Calculated properties

Q: What does DFT-PBEsol give for tetragonal Gd2MoO8Si (I-4) (-0.75% biaxial strain in the (001) plane)?
A: The strain perpendicular to the (001) plane is 0.685 %.

Task: estimate the DFT-PBE result for tetragonal C5Ta4 (I4/m) (+2% biaxial strain in the (001) plane).
Answer: strain perpendicular to the (001) plane -0.979 %